First-principles data

With r2SCAN+SOC, we obtain for V3Ru (Cmcm) an electronic DOS in a window of about ±0.2 eV centered on the Fermi energy of 0.528 states/eV per atom.
With hybrid DFT (HSE06), we obtain for cesium nickel bromide (CsNiBr3) (P63/mmc) a calculated largest energy gap near the Fermi level of 3.373 eV, a calculated gap between the highest occupied and lowest unoccupied levels of 3.373 eV and a largest local spin magnetic moment μ_spin of 1.611 μ_B.
Calculations on Ge incorporated on the Sn sublattice in ScPt9Sn2 (P4/mmm) (site fraction 1/4) with DFT (r2SCAN) yield an energy of substitution of 0.66 eV.
With PBEsol+D3(BJ), we obtain for a nanosheet of In2Si2P3Br3 (remark: doubtful) a valence band maximum below the vacuum level of 5.79 eV.
With hybrid DFT (HSE06), we obtain for Ga incorporated on the Ru sublattice in Ru2Al3 (I4/mmm) (site fraction 1/18) (remark: doubtful: it includes the strain energy of another functional's geometry) an energy of substitution of 1.88 eV.
Calculations on BaCaZn (110) (I4mm) (slab thickness = 13.6 Å) with hybrid DFT (HSE06) yield an electronic DOS in a window of about ±0.2 eV centered on the Fermi energy of 0.775 states/eV per atom.
Calculations on Ag2Al (C2/c) with TM yield an electronic DOS in a window of about ±0.2 eV centered on the Fermi energy of 0.313 states/eV per atom.
Calculations on Pt incorporated on the Au sublattice in L12 AuCu3 (site fraction 1/8) with DFT (PBEsol) (remark: doubtful) yield an energy of substitution of -0.59 eV.
With DFT (r2SCAN), we obtain for Sn incorporated on the Ge sublattice in CaGe2P2 (R-3m) (site fraction 1/14) an electronic DOS in a window of about ±0.4 eV centered on the Fermi energy of 0.100 states/eV per atom.
Calculations on a neutral Ge vacancy (6-fold site) in Sn3Ge2SiN8 (R3m) (56-atom cell) with DFT (r2SCAN) (remark: doubtful: the moment doesn't fit the electron count, so bands are partly filled on this k-mesh) yield a net magnetic moment of the simulation cell (spin only) of 3.75 μ_B and a largest local spin magnetic moment μ_spin of 0.550 μ_B.
With DFT (PBEsol), we obtain for a (110) film of HgSb2 (about 10 Å thick, with Bi for the outermost Sb) a mean distance to the closest neighbouring atom of 2.924 angstrom, a geometric thickness (center to center of the outermost atoms) of 8.356 angstrom and a separation between a replacement atom and the closest atom in the rest of the thin film of 2.968 angstrom.
Calculations on Al incorporated on the Ge sublattice (site 3 of 3) in Sr2PtCu3Ge4 (C222) (site fraction 1/12) with DFT (PBEsol) yield an electronic DOS in a window of about ±0.4 eV centered on the Fermi energy of 0.435 states/eV per atom.
Calculations on the neutral P vacancy (site 1 of 2) in TaNbAsP (P1) (cell size N_atoms = 24) with DFT (r2SCAN) yield a mean outward relaxation of the nearest neighbours around the defect of 0.024 angstrom and a maximum atomic displacement in the host lattice of 0.067 angstrom.
With HISS, we obtain for a nanosheet of In2SeS (Pmn21) (3L) a calculated direct gap E_g,dir of 2.139 eV.
Calculations on Pb incorporated on the Al sublattice (next to 2 N) in Al3NP2 (Imm2) (site fraction 1/27) with DFT (r2SCAN) yield a calculated largest energy gap near the Fermi level of 0.835 eV and a calculated gap between the highest occupied and lowest unoccupied levels of 0.000 eV.
With BEEF-vdW, we obtain for L12 Ni3Ge (Pm-3m) an electronic DOS in a window of about ±0.2 eV centered on the Fermi energy of 0.592 states/eV per atom and an avg. Fermi velocity v_F of 1.427 10⁵ m/s.